Ta3Mn (Immm) by DFT-r2SCAN → average net Bader charge per Ta atom 0.23 e, average net Bader charge per Mn atom -0.70 e
Co2MnV3(PO4)6 (P1) by r2SCAN+U → average net Bader charge per Co atom 1.52 e, average net Bader charge per Mn atom 1.99 e, average net Bader charge per V atom 2.24 e, average net Bader charge per P atom 3.90 e, average net Bader charge per O atom -1.47 e
RbTcO2F4 (P-421m) by r2SCAN+rVV10 → average net Bader charge per Rb atom 0.94 e, average net Bader charge per Tc atom 2.89 e, average net Bader charge per O atom -0.59 e, average net Bader charge per F atom -0.66 e
Sr(NO2)2·H2O (P21) by DFT-r2SCAN → average net Bader charge per Sr atom 1.70 e, average net Bader charge per N atom 0.49 e, average net Bader charge per H atom 0.62 e, average net Bader charge per O atom -0.79 e
Mg5InSn6 (Immm) by DFT-r2SCAN → average net Bader charge per Mg atom 1.47 e, average net Bader charge per In atom -0.21 e, average net Bader charge per Sn atom -1.19 e
K3AuS2 (R-3c) by r2SCAN+rVV10 → average net Bader charge per K atom 0.80 e, average net Bader charge per Au atom -0.19 e, average net Bader charge per S atom -1.11 e
ScAuZn (Immm) by DFT-r2SCAN → average net Bader charge per Sc atom 1.61 e, average net Bader charge per Au atom -1.40 e, average net Bader charge per Zn atom -0.21 e
Sr5Zn (P4/mmm) by DFT-r2SCAN → average net Bader charge per Sr atom 0.36 e, average net Bader charge per Zn atom -1.80 e
Ti3Nb2Mo (P21/m) by DFT-r2SCAN → average net Bader charge per Ti atom 0.89 e, average net Bader charge per Nb atom -0.47 e, average net Bader charge per Mo atom -1.71 e
SrRh3Sb2 (C2/m) by DFT-r2SCAN → average net Bader charge per Sr atom 1.38 e, average net Bader charge per Rh atom -0.54 e, average net Bader charge per Sb atom 0.12 e
La4O4Se2S (Amm2) by DFT-r2SCAN → average net Bader charge per La atom 2.06 e, average net Bader charge per O atom -1.36 e, average net Bader charge per Se atom -0.76 e, average net Bader charge per S atom -1.28 e
C10H17Cl4N3V (P-1) by r2SCAN+rVV10 → average net Bader charge per N atom -1.16 e, average net Bader charge per H atom 0.09 e, average net Bader charge per V atom 1.86 e, average net Bader charge per C atom 0.19 e, average net Bader charge per Cl atom -0.46 e
SrTeSe2 (Cmc21) by r2SCAN+rVV10 → average net Bader charge per Sr atom 1.51 e, average net Bader charge per Te atom 0.19 e, average net Bader charge per Se atom -0.85 e
Y4Zr3O12 (P1) by DFT-r2SCAN → average net Bader charge per Y atom 2.23 e, average net Bader charge per Zr atom 2.67 e, average net Bader charge per O atom -1.41 e
C12H26S2 (P-1) by r2SCAN+rVV10 → average net Bader charge per C atom 0.01 e, average net Bader charge per H atom 0.00 e, average net Bader charge per S atom -0.03 e
FrSi(P2O7)F (P21) by DFT-r2SCAN → average net Bader charge per Fr atom 0.95 e, average net Bader charge per Si atom 3.39 e, average net Bader charge per P atom 3.90 e, average net Bader charge per O atom -1.61 e, average net Bader charge per F atom -0.88 e
WRe3Be8 (P3m1) by DFT-r2SCAN → average net Bader charge per W atom -0.93 e, average net Bader charge per Re atom -2.70 e
Li2RuF6 (P42/mnm) by DFT-r2SCAN → average net Bader charge per Li atom 0.92 e, average net Bader charge per Ru atom 2.22 e, average net Bader charge per F atom -0.68 e
Ca2CoPt4Ge3 (P-4m2) by DFT-r2SCAN → average net Bader charge per Ca atom 1.45 e, average net Bader charge per Co atom 0.41 e, average net Bader charge per Pt atom -1.06 e, average net Bader charge per Ge atom 0.31 e
Tl6MgCl8 (Fm-3m) by r2SCAN+rVV10 → average net Bader charge per Tl atom 0.74 e, average net Bader charge per Mg atom 1.74 e, average net Bader charge per Cl atom -0.77 e
Ba3YbRuIrO9 (P63mc) by DFT-r2SCAN → average net Bader charge per Ba atom 1.61 e, average net Bader charge per Yb atom 2.08 e, average net Bader charge per Ru atom 1.97 e, average net Bader charge per Ir atom 1.76 e, average net Bader charge per O atom -1.18 e
Nd3Pt4 (R-3) by DFT-r2SCAN → average net Bader charge per Nd atom 1.64 e, average net Bader charge per Pt atom -1.23 e
Nb12Ge3As (Pmmm) by DFT-r2SCAN → average net Bader charge per Nb atom 0.40 e, average net Bader charge per Ge atom -1.16 e, average net Bader charge per As atom -1.30 e
C10H14O3 (P21) by r2SCAN+rVV10 → average net Bader charge per C atom 0.27 e, average net Bader charge per H atom 0.07 e, average net Bader charge per O atom -1.20 e
BaCuGa3 (Cmcm) by DFT-r2SCAN → average net Bader charge per Ba atom 1.20 e, average net Bader charge per Cu atom -0.44 e, average net Bader charge per Ga atom -0.25 e
K2BaSb2O7 (I4/mmm) by DFT-r2SCAN → average net Bader charge per K atom 0.85 e, average net Bader charge per Ba atom 1.58 e, average net Bader charge per Sb atom 3.03 e, average net Bader charge per O atom -1.33 e
Cs3TcN3 (C2/m) by r2SCAN+rVV10 → average net Bader charge per Cs atom 0.76 e, average net Bader charge per Tc atom 1.64 e, average net Bader charge per N atom -1.31 e
Ca2Pd6Ge (P-3m1) by DFT-r2SCAN → average net Bader charge per Ca atom 1.40 e, average net Bader charge per Pd atom -0.53 e, average net Bader charge per Ge atom 0.40 e
Y3AgSn3 (C2/m) by DFT-r2SCAN → average net Bader charge per Y atom 1.56 e, average net Bader charge per Ag atom -0.80 e, average net Bader charge per Sn atom -1.30 e
Cs2LiCo(CN)6 (Fm-3m) by DFT-r2SCAN → average net Bader charge per Cs atom 0.92 e, average net Bader charge per Li atom 0.92 e, average net Bader charge per Co atom 1.00 e, average net Bader charge per C atom 0.83 e, average net Bader charge per N atom -1.46 e
Rb2Cu2PuS4 (C2/m) by DFT-r2SCAN → average net Bader charge per Rb atom 0.81 e, average net Bader charge per Cu atom 0.49 e, average net Bader charge per Pu atom 1.89 e, average net Bader charge per S atom -1.12 e
CaMgAg4Zn2 (R-3m) by DFT-r2SCAN → average net Bader charge per Ca atom 1.40 e, average net Bader charge per Mg atom 1.58 e, average net Bader charge per Ag atom -0.75 e, average net Bader charge per Zn atom 0.01 e